CsCl-type CoAl / EAM (force field) / highest Gamma-point phonon wavenumber of the calculated cell 350.3 1/cm
Ca2N2H [C2/c, monoclinic] / DFT-r2SCAN / density 2.452 g/cm³ / mean nearest-neighbour (NN) spacing 1.899 angstrom / lattice constant a 12.38 angstrom / unit-cell parameter b 4.079 angstrom / lattice parameter c 6.151 angstrom / ∠(a, c) of the conventional cell 107.7 deg